DFT results

Within ωB97M-V/C-PCM//B3LYP-D4 with no outer waters and a literature proton hydration energy, the formation of [SiF$_2$(OH)$_3$]⁻ from [SiF$_2$(OH)$_2$] and H$_2$O in aqueous solution with release of H⁺ (remark: the same calculation in ωB97M-V/SMD missed its lab check) is found to have an acid ionization constant (pK_a) at 25 °C of 3.1.
[Mo(H$_2$O)$_6$]³⁺(aq) ⇌ [Mo(OH)(H$_2$O)$_5$]²⁺(aq) + H⁺(aq) was studied in PBE0-D3(BJ)/SMD//B3LYP-D4 with no outer waters and a literature proton hydration energy (remark: the same calculation in ωB97M-V/SMD missed its lab check; the method's mean absolute error on like measurements is 4.1 log units), where its acid ionization constant (pK_a) at 25 °C equals -0.6.